First-principles data

According to r2SCAN+rVV10, a slab of Pca2_1 HfO2(001) in contact on both sides with the Si face of short-circuited MoSi2(001) electrodes (8 cation planes thick, tetragonal MoSi2 strained to fit the film, abrupt single-domain model, polarization counted from cubic fluorite, polarized from bottom to top, with one O moved from the film's outermost layer into the electrode at the top interface, one per 52 Å², neutral cell, planes counted from the interface that the polarization points away from) (remark: not checked against measurements) has a polar cation–anion offset (out of plane, cation plane no. 2) of 0.29 Å, a polar cation–anion offset (out of plane, cation plane no. 3) of 0.30 Å, a polar cation–anion offset (out of plane, cation plane no. 4) of 0.30 Å, a polar cation–anion offset (out of plane, cation plane no. 5) of 0.30 Å, a polar cation–anion offset (out of plane, cation plane no. 6) of 0.31 Å and a polar cation–anion offset (out of plane, cation plane no. 7) of 0.31 Å.

At the r2SCAN+rVV10 level, a shorted capacitor of polar (Pca21) Hf0.5Zr0.5O2 (001) between Ti-ended TiC(111) electrodes (8 cation planes thick, ordered alloy, rock-salt TiC strained to fit the film, abrupt single-domain model, polarization counted from cubic fluorite, polarized from bottom to top, with one O moved from the film's outermost layer into the electrode at the bottom interface, one per 79 Å², neutral cell, planes counted from the interface that the polarization points away from) (remark: not checked against measurements; an electrode reconstructed; the defect may be spread over several sites; the film became distorted at an interface) shows a polar cation–anion offset (out of plane, cation plane no. 2) of 0.23 Å, a polar cation–anion offset (out of plane, cation plane no. 3) of 0.25 Å, a polar cation–anion offset (out of plane, cation plane no. 4) of 0.25 Å, a polar cation–anion offset (out of plane, cation plane no. 5) of 0.25 Å, a polar cation–anion offset (out of plane, cation plane no. 6) of 0.25 Å and a polar cation–anion offset (out of plane, cation plane no. 7) of 0.16 Å.